DFT results

Formula; Symmetry; Method; States at the Fermi level [per eV per atom]
Ce2Rh3Ge5; Ibam, #72; r2SCAN; 0.69
Y2Pd4Ga3; Cmce; r2SCAN; 0.49
ScTiCoRu; F-43m; r2SCAN; 0.33
CaLa8Co2; C2/m, #12; r2SCAN; 0.94